Calculated properties

C10H16N2S2 (space group C2/c); r2SCAN+rVV10; bulk modulus B0 14 GPa
intermetallic Th2Tl (space group I4/mcm); DFT (r2SCAN); bulk modulus B0 71 GPa
TiRh8 (space group I4/mmm); DFT (r2SCAN); bulk modulus B0 265 GPa
intermetallic CaAu2Zn2 (space group I4/mmm); DFT (r2SCAN); bulk modulus B0 78 GPa
Cs3MnI5 (space group I4/mcm); r2SCAN+U+rVV10; bulk modulus B0 12 GPa
AuO (gold oxide) (space group C2/c); DFT (r2SCAN); bulk modulus B0 76 GPa
Sr2HoMoO6 (space group P21/c); r2SCAN+U; bulk modulus B0 150 GPa
HI3O8 (space group P21/c); r2SCAN+rVV10; bulk modulus B0 33 GPa
intermetallic CaPd4ZnAl2 (space group R-3m); DFT (r2SCAN); bulk modulus B0 87 GPa
intermetallic NbW (space group P4/nmm); DFT (r2SCAN); bulk modulus B0 242 GPa
intermetallic Hf2CrPt9 (space group P4/mmm); DFT (r2SCAN); bulk modulus B0 242 GPa
Sr3Au4Si4 (space group Immm); DFT (r2SCAN); bulk modulus B0 79 GPa
Mn3WO6 (manganese tungsten oxide) (space group R3); r2SCAN+U; bulk modulus B0 144 GPa
intermetallic KHg2 (space group Imma); DFT (r2SCAN); bulk modulus B0 16 GPa
intermetallic HfIrCu4 (space group F-43m); DFT (r2SCAN); bulk modulus B0 201 GPa
AuSn3P2 (gold tin phosphide) (space group I4/mmm); DFT (r2SCAN); bulk modulus B0 81 GPa